Computed values

Q: What does r2SCAN give for Nb3Cr in Pm-3n, cubic?
A: The formation enthalpy is 0.10 eV per atom.